Calculated properties

A Zn atom (neighbours O at 1.86 and 1.97 Å; H at 1.57 Å; nearest metal Ga at 2.99 Å; 1.57 Å from the defect) at an O vacancy holding one H (charge -1; as H on metal; the missing O was bonded to 1 In and 2 Zn; nearest metals In at 1.7 Å, Zn at 1.8 Å, Zn at 1.9 Å, Zn at 2.5 Å and Zn at 3.2 Å) in low-density a-InGaZnO4 (ρ = 5.24 g/cm³) was studied in HSE06 on r2SCAN geometries (remark: such values missed their lab check; a learned potential made the glass; metals trap two of the electrons, and in HSE06 such forms are almost never as stable as charge +1), where its ⁶⁷Zn quadrupole coupling constant (C_Q) equals 52.8 MHz and its electric-field-gradient (EFG) asymmetry η equals 0.57.